Simulation summary

amorphous InGaZnO4, O atom (bonded to 2 In, 1 Ga and 1 Zn; 2.50 Å from the defect) at an O vacancy holding one H (charge -1; as H on metal; the missing O was bonded to 2 In, 1 Ga and 1 Zn; nearest metals In at 2.1 Å, Ga at 2.1 Å, Zn at 2.2 Å, In at 2.3 Å and Zn at 3.3 Å) / r2SCAN (remark: such values missed their lab check; a learned potential made the glass; it may ionize in a larger cell; metals trap two of the electrons, and in HSE06 such forms are almost never as stable as charge +1; the sign means little, as η is near 1) / quadrupole coupling C_Q of ¹⁷O: 1.51 MHz / field-gradient asymmetry η: 0.98